Simulation summary

* dissociative electron ionisation of an isolated ScCl2I molecule into ScClI⁺, atomic chlorine and 2 outgoing electrons: PBE0-D3(BJ)//ωB97X-D3(BJ) (remark: not checked against measurements) thermochemical reaction threshold ΔE(0 K) 12.09 eV
* bare AlN(10-10), band of the Mo-O stretch of O bonded to Mo (one mode per cell) at the reacting site after the step MoO2Cl2 → MoO2Cl* + Cl*, slab model with a cell area of 0.9 nm²: r2SCAN+rVV10 (remark: the product may have lower forms) harmonic wavenumber 1023 cm-1
* CH3CCH adsorbate on a Si/Ti-terminated (131) slab of C54-type TiSi2 (bulk axes a < b < c): optB88-vdW//rev-vdW-DF2 (remark: the same calculation in rev-vdW-DF2 missed its lab check on binding energies) adsorption Gibbs free energy ΔG_ads(T, p) at T = 200 °C and p = 10 Pa, harmonic approximation -1.39 eV, adsorption Gibbs free energy ΔG_ads(T, p) at T = 300 °C and p = 10 Pa, harmonic approximation -1.12 eV, adsorption Gibbs free energy ΔG_ads(T, p) at T = 400 °C and p = 10 Pa, harmonic approximation -0.85 eV
* pristine α-Al2O3(0001), ordered monolayer of the alcohol C8H18O (R-OH → RO* + H*, R = octyl, H* on a surface anion): optB88-vdW on rev-vdW-DF2 geometries (remark: this kind of calculation missed its lab check; at one density or more, protons moved, so the layer isn't quite the equation's product; at one density or more, a surface atom has sunk, which raises the work function, and another form may be as low) packing density with the lowest energy per molecule among 2.56, 3.41 and 5.11 5.11 molecules/nm²
* single adatom of Ti on a one-layer-thick WSe2 sheet, adsorption only, no surface reaction: HSE06+D3(BJ)//r2SCAN+rVV10 (remark: the same calculation in r2SCAN+rVV10 missed its lab check) adatom binding energy Eb, free-atom reference (positive = bound) 1.54 eV
* CHCCHC* on Co(0001): rev-vdW-DF2 shortest interfacial C–Co bond, adsorbate C to surface Co 1.85 angstrom, length of the longest C-C bond within the adsorbed species 1.44 angstrom, C–H bond distance in the adsorbate 1.10 angstrom
* gaseous GaBr3(SMe2)⁺, doublet, cation of: tribromo(dimethyl sulfide)gallium: ωB97X-D3(BJ) Hirshfeld charge of the gallium atom 0.36 e, lowest Hirshfeld (stockholder) charge at any one bromine centre -0.08 e, Hirshfeld charge of the most positive bromine atom 0.08 e, Hirshfeld charge on the dimethyl sulfide ligand 0.54 e, unpaired spin population on gallium from Hirshfeld analysis 0.01, min. Hirshfeld spin on one Br atom 0.00
* Au adatom on freestanding monolayer 1T-SnSe2: dielectric-dependent range-separated hybrid r2SCAN (remark: such values missed their lab check) E(+1/0) - E_VBM 1.48 eV, E_CBM - E(+1/0) 0.88 eV, absolute (+1/0) transition level (vacuum level = 0) -5.57 eV
* GaN, F–P complex (F_{N}–P_{N}), most stable geometry for each charge state: HSE06 (remark: not checked against measurements) ΔE^f (q = 0, hydrostatic, ΔV/V0 = -1.5%) 372 meV, ΔE^f (q = 0, hydrostatic, ΔV/V0 = +1.5%) -366 meV, change in defect formation energy at -2% biaxial strain in the (001) plane for charge state 0 559 meV, change in defect formation energy at +2% biaxial strain in the (001) plane for charge state 0 -622 meV, formation energy at -1% strain under [100] uniaxial stress relative to the unstrained crystal, charge state 0, energetically most favourable orientation -7 meV, formation energy at +1% strain under [100] uniaxial stress relative to the unstrained crystal, charge state 0, energetically most favourable orientation -172 meV
* ZrBeSi [P63/mmc], r2SCAN structure: LAK + Boltzmann transport with a constant relaxation time (remark: the same calculation in r2SCAN missed its lab check on Hall coefficients for a constant mean free path) low-field ordinary Hall constant at 295 K for a field applied along the a direction (positive if hole-like) -10.0 ×10⁻¹⁰ m³/C, low-field ordinary RH (295 K, H ∥ c) -44.0 ×10⁻¹⁰ m³/C, low-field ordinary Hall constant at 295 K, averaged over field directions (positive if hole-like) -21.3 ×10⁻¹⁰ m³/C
* gas-phase negative ion formation via e⁻ + BH(NH2)2 → B(NH2)2 + H⁻: B2GP-PLYP-D3(BJ)//ωB97X-D3(BJ) (remark: not checked against measurements) thermochemical reaction threshold ΔE(0 K) 3.99 eV
* reaction Sc(CH3CH(CH2)CH3)Cp2* → Sc(CH3C(CH2)CH3)Cp2* + H* on Al/Sc-terminated Al3Sc(111): rev-vdW-DF2 (remark: this method puts whole depositions too far uphill; a pose with a barely broken bond is lower) ΔrE for separately adsorbed species 0.15 eV